Formula & Case & Method & Remark & Result \\
\hline
gas-phase reaction ZrMeCl3 → ZrMeCl2 + Cl & - & PBE0-D3(BJ) & not checked against measurements & bond dissociation enthalpy (BDE) at 298 K 494.4 kJ/mol; entropy of reaction at 298 K and 1 bar 150 J/(mol K) \\
the gas-phase reaction AlMe2(NiPr2) → AlMe2 + NiPr2 & - & ωB97M(2)//PBE0-D3(BJ) & not checked against measurements & bond dissociation enthalpy (BDE) at 298 K 394.4 kJ/mol \\
the gas-phase reaction TiCl3(NHEt) → TiCl3 + NHEt & - & ωB97M-V//PBE0-D3(BJ) & not checked against measurements; unsure, as CCSD(T) disagrees & bond dissociation enthalpy (BDE) at 298 K 298.0 kJ/mol; reaction Gibbs free energy at 298 K and 1 bar 247 kJ/mol; reaction Gibbs free energy at 500 K and 1 bar 211 kJ/mol; reaction Gibbs free energy at 700 K and 1 bar 175 kJ/mol \\
gas-phase reaction GeCl3(dmae) → GeCl3 + dmae & dmae: 2-dimethylaminoethoxo & ωB97M-V//PBE0-D3(BJ) & not checked against measurements & bond dissociation enthalpy (BDE) at 298 K 366.3 kJ/mol; reaction Gibbs free energy at 298 K and 1 bar 301 kJ/mol; reaction Gibbs free energy at 500 K and 1 bar 256 kJ/mol; reaction Gibbs free energy at 700 K and 1 bar 211 kJ/mol \\
the gas-phase reaction InMe2 → InMe + Me & - & CCSD(T)//PBE0-D3(BJ) & not checked against measurements & bond dissociation enthalpy (BDE) at 298 K 98.0 kJ/mol \\
gas-phase reaction Ga(NMe2)(OH)2 → Ga(OH)2 + NMe2 & - & ωB97M(2)//PBE0-D3(BJ) & not checked against measurements & bond dissociation enthalpy (BDE) at 298 K 310.8 kJ/mol \\
the gas-phase reaction BiH2(iBu) → BiH2 + iBu & - & r2SCAN-D4//PBE0-D3(BJ) & not checked against measurements & bond dissociation enthalpy (BDE) at 298 K 173.7 kJ/mol \\
gas-phase reaction AlMe2Cl(PMe3) → AlMe2Cl + PMe3 & - & ωB97M(2)//PBE0-D3(BJ) & this method missed its lab check & bond dissociation enthalpy (BDE) at 298 K 101.3 kJ/mol \\